Ru on B's site in zinc-blende BP (F-43m) (charge +1) was studied in r²SCAN, where its direction-independent on-site spring constant k of ruthenium equals 27.1 eV/Å². Ru on C's site in 4H-SiC (P63mc) (4H polytype, quasi-cubic (k) C site, neutral) was studied in GGA-PBEsol (remark: from a small supercell, whose images affect the defect strongly), where its on-site force constant of Ru along the softest direction equals 25.5 eV/Å², its intermediate principal value of the onsite force-constant tensor Φ<sub>ii</sub> of the ruthenium atom equals 25.5 eV/Å² and its maximum principal value of the onsite force-constant tensor Φ<sub>ii</sub> of the ruthenium atom equals 27.1 eV/Å². A Ru dopant on a B site (Ru<sub>B</sub>) in c-BAs (charge +1) was studied in HSE (remark: from a small supercell, whose images affect the defect strongly), where its direction-independent on-site spring constant k of ruthenium equals 24.0 eV/Å². A substitutional Ru atom (Ru<sub>Ge</sub>) in Ge-I (neutral) was studied in r²SCAN, where its direction-independent on-site spring constant k of ruthenium equals 17.0 eV/Å². Within r²SCAN, a Ru dopant on a Ga site (Ru<sub>Ga</sub>) in wurtzite GaN (charge +1) is found to have an on-site force constant of Ru along the softest direction of 17.5 eV/Å², an intermediate principal value of the onsite force-constant tensor Φ<sub>ii</sub> of the ruthenium atom of 20.8 eV/Å² and a maximum principal value of the onsite force-constant tensor Φ<sub>ii</sub> of the ruthenium atom of 20.8 eV/Å².